First-principles data

transition-state theory on r2SCAN+rVV10 (no better than guessing on published processes) predicts that the initial uptake of tricarbonyl(1,3-cyclohexadiene)ruthenium after the inhibitor butanethiol (100 Pa; a layer with a one-molecule gap in each cell wherever it stays) on clean TiN(100) vs. amorphous Si3N4 (4.3 NH2/nm², 4.3 NH/nm²) (10 Pa precursor partial pressure) (remark: this method missed its lab check on sticking probabilities; first steps on ideal surfaces, not a film's selectivity; one patch of a glass that a learned potential made; the slab has a lower form; this approach missed its lab check on selectivity; uptake on TiN(100) is rough) has a log10(rate on TiN(100) / rate on Si3N4) at 150 °C of -14.0, a log10(rate on TiN(100) / rate on Si3N4) at 250 °C of -11.7 and a log10(rate on TiN(100) / rate on Si3N4) at 350 °C of -10.2.